DFT results

formula & case & theory & remark & result \\
\hline
substrate-free ZrO₂ film with a thickness of 5 cation layers, cut parallel to the (111) plane of the polar Pca21 crystal & polar axis c, 1×2 cell, with 3 × (F⁻ added on the positive face and O replaced by F on the negative face) per 92 Å² cell & r2SCAN+rVV10 & not checked against measurements & relative polar displacement (film center/bulk, along P_bulk) 127 %; magnitude of the cation off-centring relative to the anions, parallel to the surface, at the centre of the film 0.280 angstrom; out-of-plane cation displacement relative to the anions at the slab centre (towards the positive face) 0.242 angstrom \\
free-standing slab model of the (110) surface of polar orthorhombic Pmn2_1 HfO₂ containing 5 cation layers & indexed on a 3.4 × 5.1 × 3.8 Å cell, with 2 × (O replaced by NH) on each face per 47 Å² cell & r2SCAN+rVV10 & not checked against measurements & relative polar displacement (film center/bulk, along P_bulk) 101 %; magnitude of the cation off-centring relative to the anions, parallel to the surface, at the centre of the film 0.316 angstrom; magnitude of the out-of-plane cation–anion polar displacement at the film center 0.000 angstrom \\
substrate-free Hf₀.₅Zr₀.₅O₂ film with a thickness of 6 cation layers, cut parallel to the (010) plane of the polar Pca21 crystal & polar axis c, Hf and Zr in alternate planes, with 1 × (O replaced by NH) on each face per 27 Å² cell & r2SCAN+rVV10 & not checked against measurements & relative polar displacement (film center/bulk, along P_bulk) 88 %; magnitude of the cation off-centring relative to the anions, parallel to the surface, at the centre of the film 0.255 angstrom; magnitude of the out-of-plane cation–anion polar displacement at the film center 0.000 angstrom \\